Calculations on CaGaTaO5 [C2/c] with MACE-MPA-0 (machine-learned potential) yield a highest zone-center phonon frequency of the computed cell of 867.3 cm-1. Calculations on Ru3Zn2Ge [P2/m] with SevenNet-l3i5 (machine-learned potential) yield a highest zone-center phonon frequency of the computed cell of 236.3 cm-1. With DFT (PBEsol), we obtain for Si5GeP8 [Cc] a highest zone-center phonon frequency of the computed cell of 518.9 cm-1 and a mixing enthalpy with respect to P31c Si$_{3}$P$_{4}$ and P31c Ge$_{3}$P$_{4}$ of 2.016 meV per atom. With HSE06 hybrid DFT, we obtain for Tl2PdF3Br [Amm2] a highest zone-center phonon frequency of the computed cell of 498.9 cm-1. With r2SCAN meta-GGA, we obtain for InMg$_{2}$NaS$_{2}$Se$_{2}$ [Fmm2] a highest zone-center phonon frequency of the computed cell of 326.4 cm-1 and a mixing enthalpy with respect to I$\bar{4}$2m NaMg$_{2}$InSe$_{4}$ and I$\bar{4}$2m NaMg$_{2}$InS$_{4}$ of 3.890 meV per atom. With PET-OMat-S+D3(BJ) (machine-learned potential), we obtain for antimony selenobromide [Cmc2$_{1}$] a highest zone-center phonon frequency of the computed cell of 217.5 cm-1. Calculations on OSe$_{3}$Si$_{2}$ [C2] with r2SCAN meta-GGA yield a highest zone-center phonon frequency of the computed cell of 1008 cm-1. Calculations on MgNRh [P4$_{2}$/mmc] with PET-MAD-S 1.6 (machine-learned potential) yield a highest zone-center phonon frequency of the computed cell of 931.0 cm-1. With HSE06 hybrid DFT, we obtain for Ga2In5P7 [Imm2] a highest zone-center phonon frequency of the computed cell of 365.9 cm-1. With PET-OMat-S (machine-learned potential), we obtain for Au$_{2}$Ta [P2$_{1}$/m] a highest zone-center phonon frequency of the computed cell of 155.1 cm-1. With HSE06+D3(BJ), we obtain for rock-salt zinc oxide a highest zone-center phonon frequency of the computed cell of 526.8 cm-1. Calculations on C$_{4}$GeSn$_{3}$ [Amm2] with r2SCAN meta-GGA yield a highest zone-center phonon frequency of the computed cell of 729.6 cm-1 and a mixing enthalpy with respect to P42/mnm GeC and P42/mnm SnC of 47.89 meV per atom.